DFT results

Formula & Symmetry & System & Functional & Result \\
\hline
rock-salt InN & Fm-3m & +6.75% shear strain between [110] and [001] & r2SCAN+D3(BJ) & energy relative to the unstrained structure 24.24 meV/atom; τ 9.194 GPa \\
AgCsF$_{6}$Hf & P312 & +4.5% shear, axes [1$\bar{1}$00] and [11$\bar{2}$0] & PET-OMat-S (machine-learned potential) & energy relative to the unstrained structure 0.694 meV/atom; τ 0.221 GPa \\
Mg$_{3}$Se$_{2}$Te$_{3}$Zn$_{2}$ & R3m & +3% isotropic strain within the (10$\bar{1}$0) plane & BLYP & energy relative to the unstrained structure 11.32 meV/atom; average in-plane normal stress (+ tensile, − compressive) 1.846 GPa \\
silver gallium telluride & I$\bar{4}$2d & -2.25% axial strain in the [110] direction & DFT (r2SCAN) & energy relative to the unstrained structure 2.480 meV/atom; σ (uniaxial, tension positive) -1.151 GPa \\